Computed values

Q: What does HSE06 give for LiMgScWN4 (space group Pc)?
A: The calculated E_gap is 3.23 eV.

Q: What does r2SCAN give for Ni1 O4 Sm1 Sr1 (space group No. 107) (remark: 4f levels left out)?
A: The calculated E_gap is 0.00 eV.

Q: What does HSE06 give for Cd1 Hg2 S4 Zn1 (space group No. 31)?
A: The calculated E_gap is 1.47 eV.

Task: estimate the r²SCANh result for Bi1 O6 Ta1 Ti1 (space group No. 33).
Answer: calculated E_gap 3.66 eV